Simulation summary

crystal & symmetry & functional & result \\
\hline
Y2ScRh3Ni6 & C2/m & DFT (r2SCAN) & density of electronic states g(E) within roughly 0.4 eV on either side of the Fermi level 0.747 states/eV per atom; spin polarisation near the Fermi level -42.47 %; maximum phonon frequency at Γ (simulation cell) 267.2 cm⁻¹; largest atomic spin magnetic moment 0.610 μ_B; ΔH_mix relative to ScRhNi2 (P4/mmm) and YRhNi2 (P4/mmm) 6.390 meV/atom \\
Eu6STe5 & C2/m & DFT (r2SCAN) & density of electronic states g(E) within roughly 0.4 eV on either side of the Fermi level 2.700 states/eV per atom; spin polarisation near the Fermi level 98.21 %; largest atomic spin magnetic moment 6.545 μ_B \\